Computed values

clean (0001) facet of Co, MoO2Cl2 adsorbed on a full inhibitor layer of butanethiol (bound by BuSH → C4H9S* + ½ H2; 6.1 per nm²), 1.47 nm² cell, gas at 10 Pa by transition-state theory on optB88-vdW//r2SCAN+rVV10 (remark: not checked against measurements; with estimated vibrations) => log10 θ_eq of the intact molecule at 400 °C, neglecting reactions -9.0
pristine TiN(100), bis(cyclopentadienyl)dihydridomolybdenum adsorbed on a full inhibitor layer of bis(dimethylamino)dimethylsilane (bound by SiMe2(NMe2)2 → SiC4H12N* + C2H6N*; 1.1 per nm²), less one molecule per cell,, 1.78 nm² cell, gas at 10 Pa by transition-state theory on rev-vdW-DF2//r2SCAN+rVV10 (remark: not checked against measurements; with estimated vibrations) => log10 θ_eq of the intact molecule at 250 °C, neglecting reactions 0.0